Simulation summary

* ReOs8Ir (R3m, #160): DFT-r2SCAN formation energy -0.01 eV/atom